Calculated properties

compound; symmetry; system; functional; remark; result
ZrPtSe2Te2; P-3m1; -; optB88-vdW; -; DOS within ~0.4 eV of EF 0.343 states/eV per atom
Ag₄Zn₅; -; (100) slab, about 8 Å thick ({110} on the underlying cubic axes), with Cu for the outermost Ag; HSE06; -; vacuum work function 4.02 eV
monoclinic HfZrTiSnS₈; P2/m; -; BEEF-vdW; -; ΔEf -1.22 eV per atom
ScPdAuAg; I-4m2; neutral Ag-on-Sc antisite, 32-atom cell; r2SCAN; -; DOS within ~0.4 eV of EF 0.400 states/eV per atom
half-Heusler TaIrGe; -; Co-for-Ir substitution (Co(Ir)), 1 in 8; PBEsol; -; ΔE_sub 0.39 eV
hexagonal ScInS₂; P6₃/mmc; P-for-S substitution (P(S)), 1 in 16; PET-OMat-S (machine-learned potential); -; ΔE_sub 1.79 eV
Fe2O3; R-3c; Br substituting for O, 1 in 24; r²SCAN+rVV10; doubtful; ΔE_sub 3.75 eV
triclinic CaMg₃Nb₂N₆; P1; -; HSE06; doubtful: it includes the strain energy of another functional's geometry; Ca₂NbN₃–Mg₂NbN₃ mixing energy (C2/c endmembers as reference) 36.11 meV/atom